Computed values

| formula | space group | system | functional | remark | result |
|---|---|---|---|---|---|
| reaction of adsorbed HI with adsorbed O to give adsorbed OH and adsorbed I on the Si-terminated (10-12) surface of TaSi2 | - | - | RPBE//rev-vdW-DF2 | the surface itself rearranges | E_act vs. separately adsorbed reactants 0.16 eV |
| Σ31 (651)[-111] symmetric tilt grain boundary in fcc Al | - | - | r²SCAN + Landauer transport | this method missed its lab check | RA product 0.326 fΩ m²; electron reflection coefficient R (mean) 30.9 %; areal Landauer conductance 0.9481 ×10¹⁵ S/m² |
| freestanding (010)-oriented ZrO2 thin film 6 cation layers thick, cut from the ferroelectric orthorhombic Pca2_1 phase | - | P ∥ c, 2 H2O(ads) per face, 27 Å² cell | one-shot HSE06 on r²SCAN+rVV10 orbitals and geometries | not checked against measurements; sensitive to the arrangement of H; the k-mesh can miss a band edge | ionisation energy I (mean of top and bottom faces) 8.01 eV; E_vac − E_CBM averaged over both faces 2.27 eV; calculated bandgap energy (counting any surface states) 5.7 eV |
| a-In–Ga–Zn–O with cation ratio In:Ga:Zn = 2:1:2 | - | random O atom, undefected | r²SCAN with a full core hole | such values missed their lab check; a learned potential made the glass | 32-site average of the O K-shell photoabsorption threshold Eth (0.25 Mb crossing, 1 eV smearing, calibrated to the experimental ZnO peak position) 531.96 eV; minimum O K-edge absorption onset over 32 sites (cross-section threshold 0.25 Mb, 1 eV broadening, calibrated to the measured ZnO peak) 530.99 eV; upper end of the range of oxygen K-edge onsets across 32 sites (defined at 0.25 Mb, 1 eV spectral broadening, energy axis calibrated with the measured ZnO peak) 533.01 eV; 1σ spread in the O K-edge onset energy across 32 sites 0.51 eV; ⟨E_onset⟩ of O K-edge XAS over the 4 sites bound to 2 Ga and 1 Zn (σ = 0.25 Mb, 1 eV smearing, energy scale set by the measured ZnO peak) 532.58 eV; ⟨E_onset⟩ of O K-edge XAS over the 3 sites bound to 1 Ga and 3 Zn (σ = 0.25 Mb, 1 eV smearing, energy scale set by the measured ZnO peak) 532.70 eV |
| α-Al2O3 | R-3c | Li on Al's site, charge -2 | DFT-r2SCAN | - | Li off-site displacement Δr 0.14 Å |
| otherwise clean Si(001)-(2×1) surface | - | reaction H* + H* → H2(g) (recombinative desorption) at neighbouring atoms of two dimers in one row (Ge-H and Ge-H), in-plane supercell area 2.36 nm² | transition-state theory on r²SCAN+rVV10 | this method missed its lab check on barriers; a state with two lone dangling bonds may have a lower, spin-polarized form | log10(k/s⁻¹) at 400 °C 1.4; log10(k/s⁻¹) at 600 °C 4.2; log10(k/s⁻¹) at 800 °C 5.9; log10(k/s⁻¹) at 1000 °C 7.1 |
| ZnInGaO4 | R3m | Ca replacing Ga, best-case growth conditions for incorporation, μ_Ca = -5.47 eV and μ_Ga = -3.76 eV with the elemental standard states as zero | r²SCAN with HSE06 band edges | not checked against measurements | E_form at the VBM (q = +1) 2.90 eV; E_form at the VBM (q = -1) 3.19 eV; formation energy (EF = Eg/2) 1.67 eV |
| CCHCHCHC adsorbed on θ-CuAl2(001) with Al termination | - | - | rev-vdW-DF2 | this method missed its lab check | formation energy w.r.t. CH4(g) + H2(g) 5.99 eV |
| AlAs | - | W replacing Al, net charge: +1, unpaired electrons: 2, free-carrier scattering omitted | r²SCAN + T-matrix and Boltzmann transport | this method missed its lab check on dopants that give free carriers; the defect's scattering is probably a little low; leaves out scattering by the defect's spin or reorientation | lattice heat conductivity for 1 × 10¹⁷ defects per cubic centimetre at 300 K 99.8 W/(m K); lattice thermal conductivity at 300 K for a defect concentration of 1 × 10¹⁸ cm⁻³ 94.5 W/(m K); κ_lat(300 K) at a defect concentration of 1×10¹⁹ cm⁻³ 69.7 W/(m K); phonon thermal conductivity at 300 K and a defect density of 1 × 10²⁰ cm⁻³ 30.4 W/(m K); lattice thermal conductivity κL (300 K, 1e21 defects/cm³) 9.77 W/(m K) |
| AlN | - | pair made of interstitial H and C replacing N, lowest formation energy configuration for each q | DD-r²SCAN | not checked against measurements | minimum principal component of the elastic dipole tensor, charge state +1, Fermi level at the valence band maximum (positive for expansion) 3.4 eV; middle eigenvalue of the elastic dipole tensor, charge state +1, EF at the valence band maximum (positive for lattice expansion) 8.8 eV; largest eigenvalue of the defect force-dipole tensor at charge +1, with the Fermi level at the valence band edge (positive when the defect expands the lattice) 10.6 eV |
| cyclo[C(CH2CH3)CH2CH2CHCH] adsorbed on Rh(211) | - | - | RPBE//rev-vdW-DF2 | the same calculation in rev-vdW-DF2 missed its lab check | formation energy w.r.t. CH4(g) + H2(g) 6.58 eV |
| a 3-layer stack of WSe2 in AbA BcB CbC stacking | - | sites lettered from the bottom, anions in capitals | HSE06 on r²SCAN+rVV10 geometries | not checked against measurements | calculated bandgap energy 1.8 eV |